Computed values

Within r2SCAN+rVV10, bcc Li(100)/hexagonal Pd2Ge(10-10) is found to have an interface separation energy of 2.32 J/m², a minimum atom–atom distance between film and substrate of 2.49 Å and a ΔΦ (film relative to the substrate) of -1.58 eV. Within r2SCAN+rVV10, tetragonal InGaP2(001) [zincblende (100)]/tetragonal PbClF(001) is found to have an interface separation energy of 0.567 J/m², a minimum atom–atom distance between film and substrate of 2.73 Å and an interface dipole (ID) of 0.00528 eV. Pt(111)/Mg-ended KMgF3(001) (cubic perovskite type) was studied in r2SCAN+rVV10 (remark: this method failed a lab check: a work of adhesion's change between two substrates), where its work of interfacial separation per unit area equals 0.580 J/m², its Wad (capped at 2γ_metal) equals 0.577 J/m² and its contact angle equals 137 degrees. hexagonal Be(0001)/TiSi2(001) (Fddd) was studied in r2SCAN+rVV10, where its interface separation energy equals 2.80 J/m², its minimum atom–atom distance between film and substrate equals 2.20 Å and its ΔΦ (film relative to the substrate) equals 1.68 eV. orthorhombic KCuO2(110)/hexagonal ZnO(10-10) was studied in r2SCAN+rVV10, where its interface separation energy equals 1.02 J/m², its minimum atom–atom distance between film and substrate equals 2.12 Å and its interface dipole (ID) equals -3.33 eV. Within r2SCAN+rVV10, Fm-3m Ag(111) on P63/mmc Li3P(0001), fit 2 (remark: this method failed a lab check: work of separation) is found to have an interface separation energy of 0.833 J/m². Within r2SCAN+rVV10, cubic BaZrO3(110)/β-PbF2(110) is found to have an interface separation energy of 1.57 J/m², a minimum atom–atom distance between film and substrate of 2.17 Å and an interface dipole (ID) of 0.422 eV. fcc Al(100)/hexagonal PtSn(10-11), fit 4 was studied in r2SCAN+rVV10, where its interface separation energy equals 2.96 J/m², its minimum atom–atom distance between film and substrate equals 2.42 Å and its ΔΦ (film relative to the substrate) equals -0.511 eV. hexagonal MgB2(0001)/InSe(0001) (P-6m2) was studied in r2SCAN+rVV10 (remark: this method failed a lab check: work of separation), where its interface separation energy equals 1.37 J/m². monoclinic Pd5B2(100)/orthorhombic AlGaN2(010) [wurtzite (10-10)], fit 2 was studied in r2SCAN+rVV10 (remark: this method failed a lab check: work of separation), where its interface separation energy equals 2.38 J/m². Within r2SCAN+rVV10, P63/mmc Cr2AlC(0001) on R-3m AgInO2(11-20), fit 2 (remark: this method failed a lab check: work of separation) is found to have an interface separation energy of 3.06 J/m². Within r2SCAN+rVV10, orthorhombic ScGe(001)/trigonal Te(10-10) (remark: this method failed a lab check: work of separation) is found to have an interface separation energy of 1.33 J/m². rock-salt KH(100)/tetragonal CuInS2(110), fit 2 was studied in r2SCAN+rVV10, where its interface separation energy equals 0.769 J/m², its minimum atom–atom distance between film and substrate equals 1.78 Å and its interface dipole (ID) equals -2.59 eV. Within r2SCAN+rVV10, cubic Li2Te(111)/cubic InP(111)A, fit 3 is found to have an interface separation energy of 0.683 J/m², a minimum atom–atom distance between film and substrate of 2.47 Å and an interface dipole (ID) of -0.704 eV. Within r2SCAN+rVV10, monoclinic Ta2Se3(10-1)/tetragonal AgTaF6(001) (remark: this method failed a lab check: work of separation) is found to have an interface separation energy of 0.505 J/m². Within r2SCAN+rVV10, Nb(110) on YOF(0001) (rhombohedral oxyfluoride structure) (remark: this method failed a lab check: a work of adhesion's change between two substrates) is found to have a work of interfacial separation per unit area of 0.640 J/m², a Wad (capped at 2γ_metal) of 0.640 J/m² and a contact angle of 138 degrees. Pm-3m ScPd3(111) on Fm-3m Cu(111), fit 4 was studied in r2SCAN+rVV10, where its interface separation energy equals 3.30 J/m², its minimum atom–atom distance between film and substrate equals 2.43 Å and its ΔΦ (film relative to the substrate) equals -0.489 eV. Within r2SCAN+rVV10, orthorhombic FeP2(101)/cubic SrTiO3(110), fit 2 is found to have an interface separation energy of 1.15 J/m², a minimum atom–atom distance between film and substrate of 1.68 Å and an interface dipole (ID) of 1.11 eV. Within r2SCAN+rVV10, tetragonal Cr5B3(001)/B2 TbMg(100) is found to have an interface separation energy of 4.18 J/m², a minimum atom–atom distance between film and substrate of 2.74 Å and a ΔΦ (film relative to the substrate) of 2.54 eV. Within r2SCAN+rVV10, bcc Ta(100)/rhombohedral MgPSe3(0001) (remark: this method failed a lab check: work of separation) is found to have an interface separation energy of 3.75 J/m². Within r2SCAN+rVV10, fcc Al(100)/tetragonal ScVO4(101) (remark: this method failed a lab check: work of separation) is found to have an interface separation energy of 0.949 J/m². P21/m MoTe2(001) on P63/mcm Y5Si3(10-10) was studied in r2SCAN+rVV10, where its interface separation energy equals 1.55 J/m², its minimum atom–atom distance between film and substrate equals 2.98 Å and its ΔΦ (film relative to the substrate) equals 1.60 eV. Within r2SCAN+rVV10, cubic La2Hf2O7(110)/tetragonal CuGaS2(110) is found to have an interface separation energy of 0.793 J/m², a minimum atom–atom distance between film and substrate of 1.85 Å and an interface dipole (ID) of -1.34 eV. orthorhombic MoO3(100)/orthorhombic Gd3NbO7(100), fit 3 was studied in r2SCAN+rVV10, where its interface separation energy equals 0.682 J/m², its minimum atom–atom distance between film and substrate equals 2.40 Å and its interface dipole (ID) equals 2.88 eV.